DFT results

compound; symmetry; system; functional; calculated band gap [eV]; lab value
Sn5SSe4; R-3m; (11-20) surface, 4.2 Å film; PBE; 1.20; -
WMoSi4; -; (100) film, about 8 Å thick ({001} on the underlying tetragonal axes); RPBE; 0.00; -
GaBAl2N2P2; Pm, no. 6; -; GW (G0W0 from PBE); 1.71; -
rutile GeO2; P42/mnm; (001) surface, 4.4 Å film; PBEsol; 0.46; bulk GeO2 (rutile, P42/mnm): band gap 4.68 eV